Calculated properties

Compound, Symmetry, Case, Theory, Remark, Result
monoclinic hafnium(IV) oxide, P21/c, "F dopant on an O site adjacent to a Zr dopant on a Hf site, lowest-energy configuration for each charge state", r2SCAN, its two charges lie on unlike sites or axes; one charge would lose its carrier to a band; not checked against measurements, (0/−) level relative to the valence band maximum 4.74 eV; rate of change with pressure of ET − EV for the (0/-1) level 15 meV/GPa; pressure coefficient of the depth of the (0/-1) charge transition level below the conduction band edge -9 meV/GPa
isolated W adatom on 2% biaxially compressed free-standing monolayer 2H-WSe2, -, -, r²SCAN+rVV10, the same atoms are lower as another defect; such values missed their lab check, (+/0) level relative to the valence band maximum 0.30 eV; (+/0) level's depth below the conduction band minimum 1.46 eV; ε(+1/0) − E_vac -4.96 eV; (0/−) level relative to the valence band maximum 1.98 eV; (0/−) level's depth below the conduction band minimum -0.21 eV; ε(0/-1) − E_vac -3.29 eV
MgZn7Se8, F-43m, "Nb on Mg's site, an ordered alloy", DD-RSH-CAM, less sure for a partly filled d or f shell; a charge may not be stable, (3+/2+) level relative to the valence band maximum 0.21 eV; (3+/2+) level's depth below the conduction band minimum 2.99 eV
4H-carborundum, P63mc, "B dopant on a C site adjacent to a vacant Si site, on a hexagonal C lattice site and a quasi-cubic Si lattice site, total spin moment 1 μB in the -2 charge state and 0 μB in the -3 charge state", DD-r²SCAN, the same atoms are lower as another defect, (2−/3−) level relative to the valence band maximum 2.82 eV; (2−/3−) level's depth below the conduction band minimum 0.68 eV
AlN (aluminium nitride), -, "Ge dopant on an Al site adjacent to a S dopant on a N site, lowest-energy configuration for each charge state", HSE06, not checked against measurements, (0/−) level relative to the valence band maximum 5.24 eV; rate of change with pressure of ET − EV for the (0/-1) level 28 meV/GPa; pressure coefficient of the depth of the (0/-1) charge transition level below the conduction band edge 16 meV/GPa
AlAs (aluminium arsenide), -, "Ti dopant on an Al site, μ_tot(q = +1) = 0 μB, μ_tot(q = 0) = 1 μB", HSE06, -, (+/0) level relative to the valence band maximum 0.65 eV; (+/0) level's depth below the conduction band minimum 1.44 eV
MgZnO2, Pmc21, "B dopant on a Mg site, alloy with ordered site occupancies", DD-RSH-CAM + a hydrogenic model with r²SCAN's band mass, the host's gap may be too wide; this method missed its lab check, (+/0) level relative to the valence band maximum 5.65 eV; (+/0) level's depth below the conduction band minimum 0.08 eV
diamond cubic Si, Fd-3m, "Sb on Si's site next to a vacancy of Si, in its lowest form at each charge", DD-r²SCAN, the spin is unsure, (+/0) level relative to the valence band maximum 0.16 eV; rate of change with pressure of ET − EV for the (+1/0) level -13 meV/GPa; pressure coefficient of the depth of the (+1/0) charge transition level below the conduction band edge -4 meV/GPa
α-quartz silicon(IV) oxide, -, "interstitial B, overall spin moment 1 μB when the defect charge is +2, 0 μB when it is +1, metastable arrangement when it is +2", r2SCAN, one charge is never the lowest (negative U); this method missed its lab check, (2+/+) level relative to the valence band maximum 0.47 eV; (2+/+) level's depth below the conduction band minimum 6.14 eV
C, Fd-3m, "W on C's site, net spin 0 μB at charge +2 and 1 μB at charge +1", r2SCAN, one charge would lose its carrier to a band; this method missed its lab check, (2+/+) level relative to the valence band maximum -0.02 eV; (2+/+) level's depth below the conduction band minimum 4.38 eV
an adatom of N on free-standing monolayer GaS, -, -, rev-vdW-DF2, the same atoms are lower as another defect; such values missed their lab check, (+/0) level relative to the valence band maximum -0.04 eV; (+/0) level's depth below the conduction band minimum 2.47 eV; ε(+1/0) − E_vac -6.49 eV; (0/−) level relative to the valence band maximum 1.56 eV; (0/−) level's depth below the conduction band minimum 0.87 eV; ε(0/-1) − E_vac -4.89 eV
GaN (gallium mononitride), -, "Cd dopant on a Ga site adjacent to a Zn dopant on a Ga site, μ_tot(q = 0) = 2 μB, μ_tot(q = -1) = 1 μB", r2SCAN, depends on the cell's size; this method missed its lab check, (0/−) level relative to the valence band maximum 0.21 eV; (0/−) level's depth below the conduction band minimum 2.16 eV
α-quartz germanium(IV) oxide, -, "Y dopant on a Ge site, μ_tot(q = +2) = 1 μB, μ_tot(q = +1) = 2 μB", HISS, it has rearranged away from the named sites; the same atoms are lower as another defect; the spin is unsure; may be a broken-symmetry spin state; this method missed its lab check, (2+/+) level relative to the valence band maximum 1.22 eV; (2+/+) level's depth below the conduction band minimum 5.70 eV
β-Si3N4, P63/m, "Ge on Si's site next to interstitial H, net spin 1 μB at charge -2 and 0 μB at charge -3, in a metastable form at charge -2", HSE06, it has rearranged away from the named sites; one charge is never the lowest (negative U); the pair isn't bound at some charges, (2−/3−) level relative to the valence band maximum 4.55 eV; (2−/3−) level's depth below the conduction band minimum 1.22 eV
BN, F-43m, "N on B's site, net spin 0 μB at charge 0 and 1 μB at charge -1", HSE06, -, (0/−) level relative to the valence band maximum 4.79 eV; (0/−) level's depth below the conduction band minimum 0.99 eV
MgO (magnesium monoxide), -, "Ni dopant on a Mg site, μ_tot(q = 0) = 2 μB, μ_tot(q = -1) = 1 μB", HSE06, -, (0/−) level relative to the valence band maximum 5.49 eV; (0/−) level's depth below the conduction band minimum 1.05 eV
wurtzite BeO, P63mc, Sr on Be's site, DD-RSH-CAM, the host's gap may be too wide, (2+/+) level relative to the valence band maximum 1.42 eV; (2+/+) level's depth below the conduction band minimum 10.24 eV
Si2ON2, Cmc21, B on O's site, G0W0@r²SCAN + r²SCAN relaxation energies, an unsure finite-size correction; the host's gap may be too narrow; not converged with the cell's size; not checked against measurements, (2−/3−) level relative to the valence band maximum 6.75 eV
an extra Co atom in organosilicate glass (SiCOH) with CH2 as a quarter of its bridges, -, mean over cells' lowest sites, PBEsol on r²SCAN geometries, not checked against measurements; the glass is a bond-switching model, (2+/+) level relative to the valence band maximum 0.44 eV; (+/0) level relative to the valence band maximum 2.67 eV; (0/−) level relative to the valence band maximum 3.57 eV
gallium atom replacing molybdenum in a free-standing 2H-MoSe2 monolayer, -, -, rev-vdW-DF2, such values missed their lab check, (−/2−) level relative to the valence band maximum 1.58 eV; (−/2−) level's depth below the conduction band minimum -0.09 eV; ε(-1/-2) − E_vac -3.95 eV
B-diniobium pentoxide, C2/c, Ir dopant on a Nb site, G0W0@r²SCAN + r²SCAN relaxation energies, "spin-orbit coupling matters here, and is left out; less sure for a partly filled d or f shell; the host's gap is unsure; a doubtful quasiparticle; not converged with the cell's size; not checked against measurements", (4+/3+) level relative to the valence band maximum 0.48 eV
Nb substitutional at the Pt site of freestanding single-layer 1T-PtS2, -, -, r²SCAN+rVV10, such values missed their lab check, (+/0) level relative to the valence band maximum 0.98 eV; (+/0) level's depth below the conduction band minimum 1.08 eV; ε(+1/0) − E_vac -5.70 eV; (0/−) level relative to the valence band maximum 2.25 eV; (0/−) level's depth below the conduction band minimum -0.18 eV; ε(0/-1) − E_vac -4.43 eV
InAlP2, P-4m2, interstitial Fe, HSE06, a lower state may be missing; less sure for a partly filled d or f shell; this method missed its lab check, (2+/+) level relative to the valence band maximum 0.76 eV; (2+/+) level's depth below the conduction band minimum 1.50 eV; (+/0) level relative to the valence band maximum 1.95 eV; (+/0) level's depth below the conduction band minimum 0.32 eV
Al4Sb3As, P-43m, "Cr dopant on an Al site, alloy with ordered site occupancies", r²SCAN+rVV10 with HSE06 band edges, "spin-orbit coupling matters here, and is left out; less sure for a partly filled d or f shell; this method missed its lab check", (+/0) level relative to the valence band maximum 0.22 eV; (+/0) level's depth below the conduction band minimum 1.21 eV; (0/−) level relative to the valence band maximum 0.96 eV; (0/−) level's depth below the conduction band minimum 0.46 eV
As2Se3 (diarsenic triselenide), C2/m, "I dopant on a Se site, 4i Wyckoff site, 3 As neighbours, mean distance 2.58 Å", r²SCAN+rVV10 with HSE06 band edges, this method missed its lab check, (+/−) level relative to the valence band maximum 0.76 eV; (+/−) level's depth below the conduction band minimum 0.30 eV
ScAl7N8, Cm, "interstitial Pt, alloy with ordered site occupancies", r²SCAN with HSE06 band edges, "a lower state may be missing; not converged with the cell's size; spin-orbit coupling matters here, and is left out; less sure for a partly filled d or f shell; the host's gap may be too narrow", (+/0) level relative to the valence band maximum 1.53 eV; (+/0) level's depth below the conduction band minimum 3.81 eV; (0/2−) level relative to the valence band maximum 5.04 eV; (0/2−) level's depth below the conduction band minimum 0.31 eV
InAl3P4, P-43m, "interstitial Ti, alloy with ordered site occupancies", r²SCAN with HSE06 band edges, a lower state may be missing; less sure for a partly filled d or f shell; an unsure finite-size correction; the host's gap may be too narrow, (3+/2+) level relative to the valence band maximum 0.53 eV; (3+/2+) level's depth below the conduction band minimum 1.87 eV
extra Sr atom in organosilicate glass (SiCOH) with one methyl group to three Si, -, "ground-state site in each structural model, averaged over models", r²SCAN+rVV10 on r²SCAN geometries, not checked against measurements; the glass is a bond-switching model, (2+/0) level relative to the valence band maximum 3.84 eV
CuAu-type InGaAs2, -, "antisite As on the Ga sublattice, μ_tot(q = +2) = 0 μB, μ_tot(q = +1) = 1 μB", DD-r²SCAN, -, (2+/+) level relative to the valence band maximum 0.21 eV; (2+/+) level's depth below the conduction band minimum 0.44 eV
ZnO (zinc monoxide), -, "Sn dopant on a Zn site, μ_tot(q = +2) = 0 μB, μ_tot(q = +1) = 1 μB", r2SCAN, one charge would lose its carrier to a band; depends on the cell's size; this method missed its lab check, (2+/+) level relative to the valence band maximum 1.27 eV; (2+/+) level's depth below the conduction band minimum -0.01 eV
Si2CN4, Aea2, Cd on Si's site, HSE06, the host's gap may be too narrow, (2+/−) level relative to the valence band maximum 1.12 eV; (2+/−) level's depth below the conduction band minimum 4.66 eV; (−/2−) level relative to the valence band maximum 1.67 eV; (−/2−) level's depth below the conduction band minimum 4.11 eV
"interstitial Ga impurity in hydrogenated silicon carbonitride dielectric (amorphous SiCN:H, [H] = 21 at.%)", -, "ground-state site in each structural model, averaged over models", r2SCAN, not checked against measurements; the glass is a bond-switching model; the guest binds to a flaw of the glass in some cells, (+/0) level relative to the valence band maximum 2.36 eV